Crystal & Symmetry & Theory & Result \\
\hline
V2Rh5Pt intermetallic & Amm2 & r²SCAN & K0 279 GPa \\
Li4AuTl3 intermetallic & P4/mmm & r²SCAN & volume-normalized absorption cross section of a small nanosphere in water (400–700 nm) 10 μm²/μm³; volume-normalized absorption cross section of a small nanosphere in water (700–1350 nm) 1.4 μm²/μm³ \\
Ta2VAu2 & I4/mmm & r²SCAN & ⟨ε2^inter⟩ (800–2500 nm) 28 \\
La2Zn2I (lanthanum zinc iodide) & R-3m & r2SCAN+rVV10 & formation enthalpy -0.8 eV/atom \\